DFT results

r2SCAN, against HSE06's band edges predicts that an interstitial Ag atom in BeS4Zn3 in R3m, rhombohedral has a donor CTL below the CB minimum of 0.81 eV and an energy separation between the deepest defect level and the nearest band edge of 0.81 eV.
r2SCAN, against HSE06's band edges gives a Ru-for-Ag substitution in Ag2CdS3SiTe in Cm, monoclinic a donor CTL below the CB minimum of 0.86 eV and an energy separation between the deepest defect level and the nearest band edge of 0.64 eV.
r2SCAN, against HSE06's band edges predicts that a Zr-for-Ta substitution in orthorhombic bismuth orthotantalate has a donor CTL below the CB minimum of 3.67 eV, an energy separation between the deepest defect level and the nearest band edge of 0.78 eV and a defect acceptor level above the valence band edge of 0.78 eV.
r2SCAN, against HSE06's band edges predicts that a Na-for-Sr substitution in Ruddlesden-Popper distrontium titanate has a donor CTL below the CB minimum of 2.70 eV, a defect acceptor level above the valence band edge of 0.82 eV and an energy separation between the deepest defect level and the nearest band edge of 0.82 eV.
r2SCAN, against HSE06's band edges gives a P-for-vanadium substitution in Bi24O41V2 in P222, orthorhombic a donor CTL below the CB minimum of 2.26 eV and an energy separation between the deepest defect level and the nearest band edge of 0.54 eV.
r2SCAN, against HSE06's band edges predicts that an interstitial Ni atom in rankinite (tricalcium disilicate) has a donor CTL below the CB minimum of 2.04 eV and an energy separation between the deepest defect level and the nearest band edge of 2.04 eV.
r2SCAN, against HSE06's band edges predicts that interstitial S in beta-Si3N4 in P63/m has a donor CTL below the CB minimum of 4.41 eV, a defect acceptor level above the valence band edge of 2.98 eV and an energy separation between the deepest defect level and the nearest band edge of 2.79 eV.
r2SCAN, against HSE06's band edges predicts that a Ni-for-Cu substitution in Cu3S2Se2V in Cmm2, orthorhombic has a donor CTL below the CB minimum of 1.53 eV, an energy separation between the deepest defect level and the nearest band edge of 0.75 eV, a defect acceptor level above the valence band edge of 1.05 eV, a classical capture barrier of 4.76 eV and an acceptor PL peak energy of 0.99 eV.
a hydrogen-like model (on r2SCAN's band mass) gives interstitial Ca in ScGa7N8 in Cm (remark: a hydrogen-like estimate) a donor CTL below the CB minimum of 0.03 eV and an energy separation between the deepest defect level and the nearest band edge of 0.11 eV.
r2SCAN, against HSE06's band edges gives a Be-for-Sc substitution in discandium trisulfide in Fddd, orthorhombic a donor CTL below the CB minimum of 1.46 eV, an energy separation between the deepest defect level and the nearest band edge of 0.53 eV and a beryllium acceptor ionization energy of 0.53 eV.
a hydrogen-like model (on r2SCAN's band mass) predicts that an interstitial Cu atom in indium monophosphide (remark: a hydrogen-like estimate) has a donor CTL below the CB minimum of 0.01 eV and an energy separation between the deepest defect level and the nearest band edge of 0.01 eV.
a hydrogen-like model (on r2SCAN+rVV10's band mass) gives an interstitial Ag atom in GeInSe3 in P-31m, trigonal (remark: a hydrogen-like estimate) a donor CTL below the CB minimum of 0.01 eV and an energy separation between the deepest defect level and the nearest band edge of 0.01 eV.